DFT results

Ba2MgHgP2F2 (space group P-4m2) by r2SCAN+rVV10 → E_f -2.1 eV/atom
Mg3Sc2Al8Te8S10 (space group R-3m) by HSE06+D3 → E_f -1.1 eV/atom